Within PBEsol on HSE06 geometries, the Ga–Al complex (Ga_In–Al_In) in cubic indium oxide (charge +1, spin 1/2, on the In site with 6 O at a mean 2.18 Å and the In site with 6 O at a mean 2.19 Å, about C1 symmetry, nucleus: In with 6 O at 2.09 to 2.36 Å, 4.77 Å from the atom with the most spin) is found to have a NQCC of ¹¹⁵In of -202 MHz and a Voronoi atomic spin population ρ of 0.002 electrons.